Simulation summary

SnGe2S4Te2 [Cm, #8] (at the lattice parameters of Ti2SnS4Te2) was studied in HSE06, where its average DOS within approximately ±0.2 eV of the Fermi level equals 0.171 states/eV per atom. CsZnP [P-6m2] was studied in r2SCAN, where its volume equals 28.2 Å3/atom. In experiments on Kr (solid, Fm-3m) at ambient pressure, the band gap is 11.7 eV. Within BEEF-vdW, Kr [Fm-3m, #225] (at 3 GPa) is found to have a calculated Eg of 7.71 eV. Within r2SCAN, SnTiBa2O6 [P4/mmm, #123] (ordered, space group P4/mmm, 67% unlike pairs) is found to have an energy per atom referenced to the Fm-3m atomic arrangement of 7.063 meV atom⁻¹. Rh7Si [Fm-3m] was studied in PET-OMat-S (machine-learned potential), where its aggregate compressional wave velocity VP equals 6.040 km/s, its polycrystalline transverse sound velocity equals 3.336 km/s and its elastic Debye temperature θD equals 461.5 K. ordered Cs0.75Rb0.25F [Im-3m, #229] was studied in SCAN, where its volume equals 22.7 Å3/atom. Within r2SCAN+rVV10, MoKCs2Br6 [Fm-3m, #225] is found to have a volume of 36.0 Å3/atom. Co8Zr3Sc [R3m, #160] was studied in vdW-DF3-opt1, where its average DOS within approximately ±0.4 eV of the Fermi level equals 1.256 states/eV per atom. In experiments on unstrained C (diamond, Fd-3m), the exciton binding energy is 80 meV and the refractive index is 2.419 (at 589 nm, yellow light). Within HSE06+BSE, C [C2/m] (+1% uniaxial strain along [100]) is found to have an Eb (lowest direct exciton) of 0.364 eV and a refractive index at 589 nm including excitonic effects of 2.461. Mn2PbCl6 [P-31m, #162] was studied in LDA, where its net magnetic moment μ equals 1.11 μB/atom. Within HSE06, TiMnF6 [R-3, #148] is found to have a net magnetic moment μ of 0.62 μB/atom. Within SevenNet-l3i5 (machine-learned potential), Zn2Hg2S3Te [R3m, #160] is found to have a volume of 25.3 Å3/atom.